When monoclinic BiAsTe3(100) surface in P2_1/m (top layer Te, then AsTe) is calculated with r²SCAN+rVV10, the surface energy γ is 0.40 J/m2. When tetragonal LaRh2B2C(112) surface in I4/mmm (top layer B, then LaRh2C) is calculated with r2SCAN, the surface energy γ is 1.55 J/m2. We ran r2SCAN on the (101) surface of Cs2CrO4 in Pnma (ending in O over O) and found that its surface energy γ is 0.31 J/m2. We ran r2SCAN on the (011) surface of FeGaAl in Pmmm (ending in half a plane of Fe over GaAl) and found that its surface energy γ is 1.80 J/m2. When the (100) surface of Be2PN3 in Cmc21 (ending in Be over N) is calculated with r2SCAN, the surface energy γ is 1.66 J/m2. When rhombohedral CaTi4(PO4)6(0001) surface in R-3 (top layer Ti, then 3 O) is calculated with r2SCAN, the surface energy γ is 0.77 J/m2. When the (010) surface of MnCoB3 in Cmcm (ending in Co over B) is calculated with r2SCAN, the surface energy γ is 2.39 J/m2. When the (100) surface of Sc4RuPt3 in P4/mmm (ending in half a plane of Sc over RuPt3) is calculated with r2SCAN, the surface energy γ is 2.10 J/m2. We ran r2SCAN on monoclinic CdZn2O3(010) surface in Cc (top layer CdZnO, then O) and found that its surface energy γ is 1.05 J/m2. We ran r2SCAN on monoclinic Ta12MoO33(10-1) surface in C2 (top layer O, then half a layer of Ta, half a layer of O, O (out of 3 O), half a layer of Ta, 2 O (out of 3 O), half a layer of O, half a layer of Ta and O) and found that its surface energy γ is 1.02 J/m2. We ran r2SCAN on triclinic KNa2P3O9(001) surface in P-1 (top layer O, then 2 O) and found that its surface energy γ is 0.16 J/m2. We ran r2SCAN on tetragonal Sc2S(100) surface in P4/nmm (top layer Sc2S, then Sc2S) and found that its surface energy γ is 1.24 J/m2. We ran r2SCAN on the (101) surface of TbFe2Si2 in I4/mmm (ending in half a plane of Tb over Fe) and found that its surface energy γ is 1.99 J/m2. We ran r2SCAN on the (111) surface of FeCo3 in Fm-3m (ending in half a plane of Fe over Co) and found that its surface energy γ is 2.74 J/m2. When orthorhombic Ho6Ni2Sn(011) surface in Immm (top layer half a layer of Sn, then Ho) is calculated with r2SCAN, the surface energy γ is 1.18 J/m2. When the (001) surface of AgAl(SO4)2 in C2/m (ending in half a plane of Ag over O) is calculated with r2SCAN, the surface energy γ is 0.36 J/m2. When tetragonal Ti2Pt2GaSb(001) surface in I-42d (top layer half a layer of Pt, then Ti2GaSb) is calculated with r2SCAN, the surface energy γ is 2.02 J/m2. When tetragonal Mg2HgZn2Se5(1110) surface in I-4m2 (top layer Mg2HgZn2Se5, then Mg2HgZn2Se5) is calculated with r²SCAN+rVV10, the surface energy γ is 0.52 J/m2. When hexagonal Sr3MnN3(0001) surface in P6_3/m (top layer Sr3MnN3, then Sr3MnN3) is calculated with r2SCAN, the surface energy γ is 0.67 J/m2. When orthorhombic MgAlSi(101) surface in Pnma (top layer MgSi, then Mg) is calculated with r2SCAN, the surface energy γ is 0.77 J/m2. We ran r²SCAN+rVV10 on tetragonal PrTeCl(001) surface in P4/nmm (top layer half a layer of Cl, then Pr) and found that its surface energy γ is 0.63 J/m2. We ran r2SCAN on orthorhombic Zr3TiBi2(011) surface in Immm (top layer half a layer of Ti, then Bi) and found that its surface energy γ is 1.46 J/m2. When monoclinic Na2Mn(NH2)4(10-1) surface in P2_1/c (top layer H, then H and Mn) is calculated with r2SCAN, the surface energy γ is 0.26 J/m2. When orthorhombic YbAu(210) surface in Pnma (top layer Au, then Yb) is calculated with r2SCAN, the surface energy γ is 0.83 J/m2. We ran r2SCAN on the (112) surface of RhVO4 in Cmcm (ending in half a plane of O over half a plane of O and O) and found that its surface energy γ is 1.27 J/m2. We ran r2SCAN on tetragonal CuMnFeS4(110) surface in P4_122 (top layer half a layer of Cu, then Mn2Fe2S8) and found that its surface energy γ is 0.48 J/m2. We ran r²SCAN+rVV10 on rock-salt SrS(110) surface (top layer half a layer of SrS, then SrS) and found that its surface energy γ is 0.86 J/m2. We ran r2SCAN on tetragonal Zr2NbPd(001) surface in P4/mmm (top layer half a layer of Pd, then Zr) and found that its surface energy γ is 1.64 J/m2. When orthorhombic TlBaVO4(100) surface in Pnma (top layer Tl, then 3 O (out of VO3), V (out of VO3) and Ba2O2) is calculated with r2SCAN, the surface energy γ is 0.44 J/m2. When tetragonal Ca4YS5(101) surface in I4/mmm (top layer half a layer of S, then Ca, S, Ca, S and Y) is calculated with r2SCAN, the surface energy γ is 1.11 J/m2. We ran r²SCAN+U+rVV10 on the (10-1) surface of NH4V(NH3)O(PO4) in P21 (ending in HO over N) and found that its surface energy γ is 0.32 J/m2. We ran r²SCAN+rVV10 on sulvanite Cu3NbTe4(100) surface in P-43m (top layer half a layer of Cu, then 2 Te) and found that its surface energy γ is 0.56 J/m2.